Calculated properties

[rev-vdW-DF2] trigonal GeBi2Sb2Te7 [P3m1], +1.5% (0001) biaxial strain, out-of-plane dimension fixed: average nearest-neighbor distance ⟨dNN⟩ = 3.076 Å, min. Sb–1NN distance = 3.051 Å, maximum distance from Sb to its first-shell neighbors = 3.222 Å
[LDA] 2H-germanium carbide, initially wurtzite: E − E(P63/mmc) = -554.2 meV/atom
[RPBE] TaTiSiGe [Pmm2]: N(E) within ~0.2 eV of EF = 0.488 states/eV per atom
[PBE0@PBE] trigonal Cd3Mg3S5Te [P3m1]: calculated E_gap = 1.7 eV
[MEAM (force field)] trigonal MnFe2Ni [P3m1]: mean atomic volume = 12 Å³ per atom
[PBE] monoclinic InGaO3 [Cm], under +0.75% shear between [010] and [100]: calculated E_gap = 1.0 eV; vs observed: unstrained InGaO3 (β-Ga2O3 type, C2/m): band gap 3.3 eV (approximate)
[LDA] trigonal SnSi2CGe2 [P3m1], biaxial ε∥ = -2%, (0001) plane: mean atomic volume = 18 Å³ per atom
[r2SCAN] cubic K2TeBrF6 [Fm-3m], at 3 GPa: a-axis length = 9.406 Å, density ρ = 3.191 g/cm^3, average nearest-neighbor distance ⟨dNN⟩ = 2.336 Å, min. K–1NN distance = 3.344 Å, maximum distance from K to its first-shell neighbors = 3.344 Å, volumetric strain = -11.89 %